Calculated properties

Calculations on the initial uptake of triisobutylaluminium with no inhibitor on bare ruthenium(0001) versus amorphous SiO2, OH coverage 4.1 nm⁻² (under 10 Pa of precursor) with transition-state theory on rev-vdW-DF2//r2SCAN+rVV10 (no better than guessing on published processes) (remark: this method missed its lab check on sticking probabilities; first steps on ideal surfaces, not a film's selectivity; one patch of a glass that a learned potential made; the slab has a lower form; this approach missed its lab check on selectivity; uptake on Ru(0001) may be too high) yield a log10 of the uptake rate on Ru(0001) over that on SiO2 (150 °C) of 0.0, a log10 of the uptake rate on Ru(0001) over that on SiO2 (250 °C) of 0.0 and a log10 of the uptake rate on Ru(0001) over that on SiO2 (350 °C) of 0.4.